ordered Si0.5Ge0.5 in No. 119 / r2SCAN / mean atomic volume: 16.9 Å3/atom
intermetallic NiCuIn2Bi4 in No. 156, cell parameters taken from AuCuIn2Bi4 / PBEsol / DOS near E_F (about ±0.2 eV): 0.653 states/eV per atom
Zr2WTiTe8 in C2/m, -1.5% biaxial strain in the (100) plane / r2SCAN+rVV10 / DOS near E_F (about ±0.4 eV): 0.511 states/eV per atom / elastic strain energy: 4.108 meV/atom / average in-plane normal stress (+ tensile, − compressive): -1.551 GPa
ZnPbO3 in R-3 / PBEsol / mean atomic volume: 12.3 Å3/atom